Calculated properties

Task: estimate the GGA-PBEsol result for AgZn2AlTe4 in I-42m.
Answer: theoretical direct band gap 1.071 eV

Task: estimate the HSEsol result for Hg2Mg2Se3Te in P3m1 ((0001) biaxial strain, ε = +1%).
Answer: theoretical direct band gap 0.786 eV, ΔE vs. the undeformed cell 1.535 meV per atom and direction-averaged in-plane stress σip (positive for tension) 0.846 GPa